With HSE06+D3(BJ), we obtain for a Se_N center in AgH₄WNS₄ (space group I4̄) (1 in 4) (remark: doubtful: it includes the strain energy of another functional's geometry) a ΔE_sub of 3.6 eV.
Calculations on Si substituting for As (site 2 of 3) in Al4PAs3 (space group P3m1) (1 in 12) with r²SCAN (remark: doubtful: the moment doesn't fit the electron count, so bands are partly filled on this k-mesh) yield a M_tot per cell of 0.556 Bohr magnetons and a maximum atom-resolved spin moment of 0.130 Bohr magnetons.
With HSE06, we obtain for a (101̄0)-oriented film of WRu₅ (about 8 Å thick ({11-20} on the underlying hexagonal axes), with Co for the outermost Ru) a mean density of states in a window of roughly ±0.2 eV centred on EF of 0.501 states/eV per atom, a spin polarization around the Fermi energy of -27.14 % and a maximum atom-resolved spin moment of 2.235 Bohr magnetons.
Calculations on LuVO₄(001) (space group P2/c) (5.1 Å film) with r²SCAN (remark: doubtful: it includes the strain energy of another functional's geometry) yield a surface energy per unit area of 0.6 J/m².
Calculations on a neutral Cᵢ center in Ni₄Ag₃In₃ (space group P3̄m1) (30-atom cell) with LDA yield a mean density of states in a window of roughly ±0.4 eV centred on EF of 0.544 states/eV per atom.
Calculations on Ta₃Pt₄ (space group I4/mmm) with optPBE-vdW yield a mean density of states in a window of roughly ±0.2 eV centred on EF of 0.487 states/eV per atom.
Calculations on a neutral N vacancy in Ta4NbVN6 (space group P-6) (36-atom cell, from the pure elements) with PBEsol yield a formation enthalpy of 3.4 eV.
With HSE06+D3, we obtain for Ca₂SCl₂ (space group P3̄m1) a calculated Eg of 4.9 eV.